First-principles data

## XeF2/Si0.5Ge0.5(100) with OH bonded to the dimer Si and H bonded to the dimer Ge, alternating from side to side along the row, coverage 0.82 per nm², reacted: split into Xe (unbound), F (on Ge) and F (on Si), 2 Xe-F bonds opened
rev-vdW-DF2//r2SCAN+rVV10 results
remark: not checked against measurements; one random arrangement of the alloy; other products may be lower
reactive adsorption energy from the gas (negative if exothermic): -5.94 eV

## the gas-phase dissociative electron attachment e⁻ + n-C3F7I → CF3CFCF2I + F⁻, parent molecule: heptafluoro-1-iodopropane
PBE0-D3(BJ)//ωB97X-D3(BJ) results
remark: not checked against measurements
thermochemical threshold energy at 0 K: 1.47 eV

## NiAl (Pm-3m, #221), Br at a vacancy trap on the Al sublattice, Br adjacent to 8 Ni and 6 Al, including the cost of creating the vacancy, HBr as Br source with H2 as by-product, elemental reservoir for the removed Al
r2SCAN+rVV10 on rescaled r2SCAN geometries results
remark: not checked against measurements
solution energy (without zero-point energy): 4.91 eV
solution energy (with zero-point energy from r2SCAN): 4.90 eV

## CsCl-type RuAl(110) with 8.0 O atoms per nm², deposited at random and annealed, mean of 2 samples, 101 Å² surface cell
r2SCAN + Boltzmann transport results
remark: this method missed its lab check on pure metals
diffuseness 1 - p of electron scattering (share of drift momentum lost, 0 if specular): 0.751
added resistivity times thickness per surface of a thick film (averaged over current directions): 8.19 μΩ cm nm
added resistivity times thickness per surface of a thick film (current along [001]): 4.43 μΩ cm nm
added resistivity times thickness per surface of a thick film (current along [1-10]): 11.94 μΩ cm nm

## amorphous InGaZnO4 (cooled at 3 K/ps), O atom (bonded to 2 In, 1 Ga and 1 Zn; 3.43 Å from the defect) at an O vacancy holding two H (charge 0; as two H on metals; the missing O was bonded to 1 In, 1 Ga and 1 Zn; nearest metals Zn at 2.1 Å, In at 2.1 Å, Zn at 2.7 Å, Ga at 3.0 Å and Ga at 3.1 Å)
r2SCAN meta-GGA results
remark: not checked against measurements; a learned potential made the glass; with the core hole its sign may differ
initial-state O 1s binding-energy shift (relative to its element's mean in the defect-free film): 0.26 eV
initial-state O 1s binding-energy shift (relative to the same atom without the defect): -0.12 eV

## α-quartz SiO2 (P3221), Mg on Si's site next to a vacancy of O, charge +1, spin 1/2, about C1 symmetry, nucleus: Si with 4 O at 1.58 to 1.81 Å, part of the defect, 5.81 Å from the atom with the most spin
PBEsol on HSE06 geometries results
remark: HSE06, which gave the structure, may spread the hole too far; the isotropic part lacks core polarization
isotropic ²⁹Si hyperfine coupling a: 0.00 MHz
axial ²⁹Si hyperfine coupling b (A∥ = a + 2b): -0.06 MHz

## a-HfO2 with a surface OH coverage of 6.7 per nm², reaction [C2H5O]* + HfCl4 → Cl* + [C2H5O]HfCl3 at a full inhibitor layer of ethanol (bound by EtOH + OH* → C2H5O* + H2O; 5.9 per nm²), supercell area 1.19 nm², p_gas = 10 Pa
transition-state theory on optB88-vdW//r2SCAN+rVV10 results
remark: not checked against measurements; from a constrained structure, not a true saddle; one patch of a glass that a learned potential made; the top may be a constrained point on the way into the layer; with estimated vibrations
Arrhenius activation energy of the reaction from the adsorbed state (250 °C): 0.66 eV
log10 of the rate constant of the reaction from the adsorbed state in s⁻¹ (250 °C): 5.7
log10 of the reaction probability per collision (250 °C): -4.8

## bare Cu(111) surface, reaction [C2H3O2]* + Hf(NMe2)4 → NMe2* + [C2H3O2]Hf(NMe2)3* (Hf(NMe2)4 = tetrakis(dimethylamido)hafnium) at a full inhibitor layer of acetic acid (bound by AcOH → C2H3O2* + ½ H2; 6.7 per nm²), supercell area 1.48 nm², p_gas = 10 Pa
transition-state theory on r2SCAN+rVV10 results
remark: not checked against measurements; a lower path may exist; from a constrained structure, not a true saddle; with estimated vibrations
log10 of the prefactor of the reaction from the adsorbed state in s⁻¹ (250 °C): 9.9
log10 of the rate constant of the reaction from the adsorbed state in s⁻¹ (250 °C): -17.0